Calculated properties

r2SCAN gives Al2Cu4Y (No. 139) a modulus of rigidity of 59 GPa and a Young's modulus of 153 GPa.
r2SCAN+rVV10 predicts that NiAs-type NiBi (P63/mmc) has a calculated band gap of 0.00 eV. In experiments on NiBi (P63/mmc), the band gap is 0 eV (B8_1, a metal, no gap).
r2SCAN+rVV10 gives ordered MgTe0.5S0.5 (No. 122) an E_f of -1.31 eV atom⁻¹.
r2SCAN predicts that a dilute Ta dopant in Ti8GaN4 (No. 87) has a Ta solution energy E_sol of -0.21 eV, a heat of solution of tantalum at its solubility limit of -0.21 eV and a Ta solute misfit volume ΔV of 3.0 Å3.
RPBE predicts that Ga6Fe6Ho (001) (No. 71) (slab: large) has an E_ads of COOH (RPBE) of -1.90 eV, an E_ads of HCOO (RPBE) of -2.82 eV and a ΔE_COOH* − ΔE_HCOO* calculated with RPBE of 0.915 eV.
r2SCAN gives a dilute Cr dopant in β-zirconium monosilicide (No. 63) a Cr solution energy E_sol of 0.71 eV, a heat of solution of chromium at its solubility limit of 1.18 eV, a Cr solute misfit volume ΔV of -4.4 Å3 and a binding energy between a vacancy and a solute Cr atom of 0.23 eV.
r2SCAN predicts that Ir3WTi4 (No. 229) has a volumetric mass density of 13.18 g/cm3, a signed distance to the hull of all other phases (positive above) of 9 meV atom⁻¹, a cohesive energy (E_coh) of 6.80 eV atom⁻¹ and a density of states at the Fermi level of 0.60 per eV per atom.
r2SCAN predicts that CuMg2Sc2 (No. 139) has a volumetric mass density of 3.24 g/cm3, a signed distance to the hull of all other phases (positive above) of -2 meV atom⁻¹, a cohesive energy (E_coh) of 3.21 eV atom⁻¹ and a density of states at the Fermi level of 0.51 per eV per atom.
r2SCAN with spin-orbit coupling gives lithium niobite (LiNbO2) (No. 194) an E_g (r2SCAN+SOC) of 1.82 eV.
r2SCAN0 gives Ba8LaZr7O24 (Pm-3m) an E_f of -3.50 eV atom⁻¹.
r2SCAN+rVV10 gives Mo7OsSe16 (No. 1) (spin polarization neglected) an E_f of -0.63 eV atom⁻¹.
r2SCAN gives CdAg2SiTe4 (No. 121) an electronic part of the relative permittivity at the r²SCAN level of 9.36.
r2SCAN predicts that Ca3Ni4Ge4 (Immm) has a volumetric mass density of 5.40 g/cm3, a signed distance to the hull of all other phases (positive above) of 27 meV atom⁻¹, a cohesive energy (E_coh) of 4.22 eV atom⁻¹ and a density of states at the Fermi level of 0.54 per eV per atom.
r2SCAN+rVV10 predicts that the (001) surface of Sc6Pt5 (I4/mmm) has a surface energy σ of 1.31 J m-2.
r2SCAN+U gives Pt3NiO6 (No. 65) a calculated min. direct gap of 0.51 eV.
HSEsol predicts that SnAg40Si7O32 (No. 8) has a calculated band gap of 1.56 eV.
r2SCAN gives Bi2SnZn (110) (No. 122) a work function Φ of 4.33 eV.
r2SCAN predicts that Ca4GeN4 (001) (No. 14) has a surface energy σ of 0.99 J m-2.
r2SCAN+rVV10 gives Ba6GeO2 (C2/m) (remark: the magnetic order is undecided) a magnetic moment per atom of 0.00 μB/atom.
r2SCAN predicts that HfNdSbO6 (No. 149) (remark: 4f levels left out) has a calculated band gap of 4.10 eV.
r2SCAN predicts that Ta2Hf2C3 (No. 12) has a volumetric mass density of 13.49 g/cm3, a signed distance to the hull of all other phases (positive above) of 38 meV atom⁻¹, a cohesive energy (E_coh) of 8.24 eV atom⁻¹ and a density of states at the Fermi level of 0.28 per eV per atom.
r2SCAN+rVV10 predicts that Al3Zr2C4 (No. 194) has a modulus of rigidity of 164 GPa and a Young's modulus of 388 GPa. Experiment gives Al3Zr2C4 (P63mc) a shear modulus of 152 GPa (ceramic) and a Young's modulus of 362 GPa (ceramic).
r2SCAN+rVV10 gives WZn8Mg23Te32 (No. 111) a magnetic moment per atom of 0.00 μB/atom.
rev-vdW-DF2 gives Nb3TeI3Cl4 (No. 156) a volumetric mass density of 5.06 g/cm3 and a signed distance to the hull of all other phases (positive above) of 42 meV atom⁻¹.
r2SCAN+rVV10 gives HgAg2GeTe4 (001) (No. 121) an IP of 5.06 eV.
HSE06 predicts that Li2PoBr6 (No. 162) has a calculated min. direct gap of 3.48 eV.
r2SCAN predicts that SnLaO (No. 129) has a bulk modulus K of 72 GPa.
r2SCAN predicts that WTi2 (No. 12) has a modulus of rigidity of 50 GPa and a Young's modulus of 136 GPa.
r2SCAN gives SnSrTeO6 (No. 149) a bulk modulus K of 99 GPa.
r2SCAN predicts that clinopyroxene InNaGe2O6 (100) (remark: perhaps lowered by a distortion) has a surface energy σ of 1.12 J m-2.
r2SCAN gives AgP (No. 216) a calculated band gap of 0.00 eV.
LDA predicts that NbScP (102) (No. 62) has a surface energy σ of 2.20 J m-2.